Computed values

We ran DFT-r2SCAN on the defect pair of copper and off-center fluorine, each replacing one ruthenium atom, in Ru (P6_3/mmc) (separated by 3.44 Å, their lattice sites by 3.79 Å, 2 host atoms adjacent to both, 3 Ru around F, 96-site supercell) and found that its excess relaxation volume of the pair over the two separated defects combined is -0.1 Å³, its maximum displacement d_max of the host atoms is 0.06 Å, its q_Bader(Cu) is 0.04 e, its closest Cu-Ru contact is 2.64 Å, its distance of the copper atom from its nominal lattice position is 0.00 Å and its q_Bader(F) is -0.68 e.
We ran PBEsol on HSE06 geometries on copper replacing silicon (CuSi) in 3C-silicon carbide (3C polytype, charge 0, spin 3/2, about Td symmetry, nucleus: C with 3 Si at 1.86 Å and 1 Cu at 2.01 Å, 2.01 Å from the atom with the most spin, mean of 4 alike) and found that its isotropic HFCC for ¹³C is 12.7 MHz, its anisotropic ¹³C HFC A_aniso (A∥ = A_iso + 2A_aniso) is 9.23 MHz and its Voronoi atomic spin population ρ is 0.347 electrons.
When an O atom (neighbours Ga at 1.83 Å (which has 4 O), Ga at 1.85 Å (4 O), Zn at 1.97 Å (4 O); 3.06 Å from the defect) at an O vacancy (charge +2; the missing O was bonded to 3 Ga; nearest metals Ga at 2.7 Å, Ga at 2.7 Å, Ga at 3.3 Å, Zn at 3.3 Å and Ga at 3.3 Å) in amorphous Ga-Zn oxide (Ga:Zn = 2:1) is calculated with HSE06 ΔSCF on r2SCAN geometries (remark: not checked against measurements; a learned potential made the glass; without the cell's charged background, about 0.2 eV higher per unit of positive charge), the O 1s BE shift vs. mean O BE of the defect-free film is 0.46 eV.
When the reaction Si-C + HBr → Si-Br + H-C of one molecule with one Si-C bond in non-crystalline SiC hydrogenated to 42 at.% H (cell formula Si40C44H60) (at one 1.88 Å bond picked as typical, with the attacked Si bonded to 3 C and 1 Si, and the leaving C to 2 H and 2 Si at angles of 101°, 113° and 116° to the bond) is calculated with rev-vdW-DF2 on r2SCAN+rVV10 geometries (remark: the same calculation in r2SCAN+rVV10 missed its lab check on reaction energies; the glass is a bond-switching model), the energy change on reaction, starting from the free gas and the gas-free glass (negative when favoured) is 0.31 eV.
When aluminum replacing zirconium neighboring the hydrogen interstitial (Al_Zr–H_i) in monoclinic zirconia (P21/c) (charge -1, spin 1/2, about C1 symmetry, nucleus: Zr with 7 O at 2.07 to 2.32 Å, 3.32 Å from the atom with the most spin) is calculated with r2SCAN on HSE06 geometries (remark: not checked against measurements; this charge is never the stable one), the C_Q(⁹¹Zr) is -24.6 MHz.
We ran DFT-PBEsol on Co_Al at the Σ5 (210)[001] STGB of CsCl-type RuAl (one solute atom per 1.19 nm²) (remark: not checked against measurements) and found that its E_seg at the most stable segregation site, relative to a substitutional site in bulk RuAl (negative if bound) is -0.30 eV.
We ran DFT-PBEsol on the band of the rock of CH3 bonded to N (mixed with the antisymmetric deformation of CH3 bonded to N; the highest in wavenumber of 3 such; 3 modes per cell) at the reacting site after the step La-O-H* + Hf(NMe2)4 → La-O-Hf(NMe2)3* + HNMe2 (earlier: LaCp3 binds at O-H and loses Cp as CpH, then H2O replaces the grafted group's Cp with OH, releasing CpH (twice)) on OH-terminated α-cristobalite SiO2(101) with 4.9 single Si-OH groups per nm² (1.6 nm² cell) (remark: not checked against measurements; another conformer than in r2SCAN+rVV10; other bonds also changed, which the equation doesn't show; the product may have lower forms; rough, from few k-points) and found that its in-plane infrared intensity I_x + I_y per cell is 120 km/mol.
When the surface reaction CH3CH2OH_ads → CH3CHOH_ads + H_ads on Mo(110) with 4.5 × 10¹⁴ cm⁻² of preadsorbed N(CH3)2 (1.12 nm² cell) is calculated with RPBE//rev-vdW-DF2 (remark: the layer rearranges into a higher form than its reference, and a lower one may exist), the reverse activation energy relative to the separately adsorbed products is 0.61 eV and the transition-state energy relative to the gas-phase reactant is 1.78 eV.
When a Zn atom (bonded to 5 O; 2.49 Å from the defect) at interstitial H (charge +1; as a hydroxyl; nearest metals Zn at 2.4 Å, Zn at 2.5 Å, Zn at 2.5 Å, In at 2.6 Å and In at 2.7 Å) in amorphous In-Ga-Zn oxide (In:Ga:Zn = 5:1:3) is calculated with DFT-r2SCAN (remark: not checked against measurements; a learned potential made the glass; the structure isn't a minimum in HSE06; includes a lasting rearrangement of the glass; without the cell's charged background, about 0.2 eV higher per unit of positive charge; with the core hole its sign may differ), the initial-state Zn 1s core-level binding energy shift relative to the Zn average in the defect-free film is 0.12 eV and the defect-induced initial-state shift in the Zn 1s binding energy of the same atom is 0.14 eV.
We ran RPBE on rescaled rev-vdW-DF2 geometries on one Rh atom in Ti(0001) (substitutional site, top surface layer) (remark: the same calculation in rev-vdW-DF2 missed its lab check on pure metals; magnetic, but relaxed without spin) and found that its Rh-for-Ti substitution energy vs. solid rhodium and titanium is -1.54 eV and its impurity segregation energy, E(this site) − E(same site type 4.5 Å deep) is -0.54 eV.
When the reaction Ir(MeCp)(cod)* → Ir(cyclo[CCH2CH2CHCHCH2CH2CH])(MeCp)* + H* on Ir(211) precovered with 7.7 O per nm² (1.82 nm² cell, cod: 1,5-cyclooctadiene) is calculated with harmonic transition-state theory on r2SCAN+rVV10//rev-vdW-DF2 (remark: the same calculation in rev-vdW-DF2 missed its lab check on clean surfaces' barriers; an adsorbed state may be short-lived; may be too fast, as any rise to the separated fragments isn't counted), the 200 °C forward rate constant, log10(k/s⁻¹) is -3.7, the 300 °C forward rate constant, log10(k/s⁻¹) is -1.5 and the 400 °C forward rate constant, log10(k/s⁻¹) is 0.2.
When a substitutional sulfur impurity (SSi) in c-silicon (neutral, 1e20 defects/cm³) is calculated with HSE06 (partly with r2SCAN force constants) + T-matrix and Boltzmann transport (remark: the same calculation in r2SCAN missed its lab check; rough, as its electronic state depends on the k-points; the force constants are rough), the mode-averaged phonon-defect scattering rate at 1 THz with only the interatomic force constants (IFCs) perturbed is 1.3 ns⁻¹, the mode-averaged phonon-defect scattering rate at 1.5 THz with only the interatomic force constants (IFCs) perturbed is 9.6 ns⁻¹, the mode-averaged phonon-defect scattering rate at 2 THz with only the interatomic force constants (IFCs) perturbed is 59 ns⁻¹, the mode-averaged phonon-defect scattering rate at 3 THz with only the interatomic force constants (IFCs) perturbed is 250 ns⁻¹, the mode-averaged phonon-defect scattering rate at 4 THz with only the interatomic force constants (IFCs) perturbed is 130 ns⁻¹ and the mode-averaged phonon-defect scattering rate at 6 THz with only the interatomic force constants (IFCs) perturbed is 120 ns⁻¹.